When the Ne–P pair (neutral atoms, isolated) (lowest electronic state found, head-on collision, vs. center-of-mass energy) is calculated with scalar-relativistic MP2 (remark: not checked against measurements), the distance of closest approach r0 at E = 1000 eV is 0.3496 Å and the distance of closest approach r0 at E = 3000 eV is 0.2146 Å.